First-principles data

When BaCuP2O7 (P-1) is calculated with r2SCAN meta-GGA, the average QTAIM atomic volume of Ba is 23.6 Å3, the average QTAIM atomic volume of Cu is 10.3 Å3, the average QTAIM atomic volume of P is 2.8 Å3 and the average QTAIM atomic volume of O is 14.7 Å3.
We ran r2SCAN meta-GGA on Ba3Ag2Ge2 (C2/m) and found that its average QTAIM atomic volume of Ba is 30.3 Å3, its average QTAIM atomic volume of Ag is 30.0 Å3 and its average QTAIM atomic volume of Ge is 36.8 Å3.
We ran r2SCAN+rVV10 on RbK2Au3As2 (R-3m) and found that its average QTAIM atomic volume of Rb is 29.3 Å3, its average QTAIM atomic volume of K is 20.8 Å3, its average QTAIM atomic volume of Au is 27.1 Å3 and its average QTAIM atomic volume of As is 33.0 Å3.
When Cu3Mo4O12 (R-3) is calculated with r2SCAN+U, the average QTAIM atomic volume of Cu is 9.5 Å3, the average QTAIM atomic volume of Mo is 9.9 Å3 and the average QTAIM atomic volume of O is 11.7 Å3.
When Ba6P3Br2Cl (P-3m1) is calculated with r2SCAN+rVV10, the average QTAIM atomic volume of Ba is 29.9 Å3, the average QTAIM atomic volume of P is 43.4 Å3, the average QTAIM atomic volume of Br is 43.9 Å3 and the average QTAIM atomic volume of Cl is 36.7 Å3.
We ran r2SCAN meta-GGA on BaSr6Ca (C2/m) and found that its average QTAIM atomic volume of Ba is 53.3 Å3, its average QTAIM atomic volume of Sr is 53.2 Å3 and its average QTAIM atomic volume of Ca is 75.2 Å3.
We ran r2SCAN meta-GGA on Sr3AlO4F (I4/mcm) and found that its average QTAIM atomic volume of Sr is 15.9 Å3, its average QTAIM atomic volume of Al is 3.5 Å3, its average QTAIM atomic volume of O is 15.8 Å3 and its average QTAIM atomic volume of F is 12.8 Å3.
When Sc5RhAl4 (P4/mmm) is calculated with r2SCAN meta-GGA, the average QTAIM atomic volume of Sc is 12.0 Å3, the average QTAIM atomic volume of Rh is 25.5 Å3 and the average QTAIM atomic volume of Al is 25.2 Å3.
We ran r2SCAN+U on K3Cr3TiO8 (R-3m) and found that its average QTAIM atomic volume of K is 16.7 Å3, its average QTAIM atomic volume of Cr is 8.0 Å3, its average QTAIM atomic volume of Ti is 6.8 Å3 and its average QTAIM atomic volume of O is 13.4 Å3.
We ran r2SCAN+rVV10 on K2NpSbSe4 (P2/m) and found that its average QTAIM atomic volume of K is 21.5 Å3, its average QTAIM atomic volume of Np is 22.4 Å3, its average QTAIM atomic volume of Sb is 22.8 Å3 and its average QTAIM atomic volume of Se is 37.2 Å3.
When MgRh3Ge7 (R-3c) is calculated with r2SCAN meta-GGA, the average QTAIM atomic volume of Mg is 6.8 Å3, the average QTAIM atomic volume of Rh is 19.8 Å3 and the average QTAIM atomic volume of Ge is 16.5 Å3.
We ran r2SCAN meta-GGA on Y5In3S (P63/mcm) and found that its average QTAIM atomic volume of Y is 18.2 Å3, its average QTAIM atomic volume of In is 41.6 Å3 and its average QTAIM atomic volume of S is 25.4 Å3.
We ran r2SCAN meta-GGA on ScCoAl2 (Cmcm) and found that its average QTAIM atomic volume of Sc is 11.4 Å3, its average QTAIM atomic volume of Co is 27.4 Å3 and its average QTAIM atomic volume of Al is 12.0 Å3.
When Mn4GaAlC2 (P-6m2) is calculated with r2SCAN meta-GGA, the average QTAIM atomic volume of Mn is 10.5 Å3, the average QTAIM atomic volume of Ga is 16.1 Å3, the average QTAIM atomic volume of Al is 13.8 Å3 and the average QTAIM atomic volume of C is 9.2 Å3.
When Ba2Sr3Al5Sn (P-6m2) is calculated with r2SCAN meta-GGA, the average QTAIM atomic volume of Ba is 28.3 Å3, the average QTAIM atomic volume of Sr is 23.9 Å3, the average QTAIM atomic volume of Al is 28.5 Å3 and the average QTAIM atomic volume of Sn is 64.1 Å3.
When La2Zn3InAl4 (P-4m2) is calculated with r2SCAN meta-GGA, the average QTAIM atomic volume of La is 23.6 Å3, the average QTAIM atomic volume of Zn is 23.4 Å3, the average QTAIM atomic volume of In is 27.5 Å3 and the average QTAIM atomic volume of Al is 15.6 Å3.
We ran r2SCAN meta-GGA on Al4SnS7 (Pmn21) and found that its average QTAIM atomic volume of Al is 5.2 Å3, its average QTAIM atomic volume of Sn is 31.0 Å3 and its average QTAIM atomic volume of S is 33.4 Å3.
When TlLaTiS4 (P2_1/m) is calculated with r2SCAN+rVV10, the average QTAIM atomic volume of Tl is 31.2 Å3, the average QTAIM atomic volume of La is 21.2 Å3, the average QTAIM atomic volume of Ti is 9.8 Å3 and the average QTAIM atomic volume of S is 30.9 Å3.
When NH4B3O5 (C2/c) is calculated with r2SCAN meta-GGA, the average QTAIM atomic volume of N is 14.7 Å3, the average QTAIM atomic volume of H is 2.5 Å3, the average QTAIM atomic volume of B is 1.3 Å3 and the average QTAIM atomic volume of O is 13.7 Å3.
We ran r2SCAN+U on Fr2RbMoF6 (Fm-3m) and found that its average QTAIM atomic volume of Fr is 40.0 Å3, its average QTAIM atomic volume of Rb is 23.6 Å3, its average QTAIM atomic volume of Mo is 12.5 Å3 and its average QTAIM atomic volume of F is 16.2 Å3.
When Cu6ZnGe (P-6m2) is calculated with r2SCAN meta-GGA, the average QTAIM atomic volume of Cu is 11.7 Å3, the average QTAIM atomic volume of Zn is 11.9 Å3 and the average QTAIM atomic volume of Ge is 14.6 Å3.
When Ca2EuV2O8 (R-3m) is calculated with r2SCAN meta-GGA, the average QTAIM atomic volume of Ca is 12.0 Å3, the average QTAIM atomic volume of Eu is 17.3 Å3, the average QTAIM atomic volume of V is 7.2 Å3 and the average QTAIM atomic volume of O is 14.1 Å3.
We ran r2SCAN+rVV10 on P2O3 (P21/c) and found that its average QTAIM atomic volume of P is 14.0 Å3 and its average QTAIM atomic volume of O is 15.1 Å3.
We ran r2SCAN meta-GGA on Y4Zn (C2/m) and found that its average QTAIM atomic volume of Y is 27.6 Å3 and its average QTAIM atomic volume of Zn is 33.9 Å3.